DFT results

InI in Fm-3m, on the lattice of InAt
functional: LDA
calculated band gap: 1.36 eV

monoclinic C$_{2}$N$_{4}$O$_{4}$Se$_{3}$ in C2/c, monoclinic
functional: r2SCAN+D3(BJ)
calculated band gap: 1.29 eV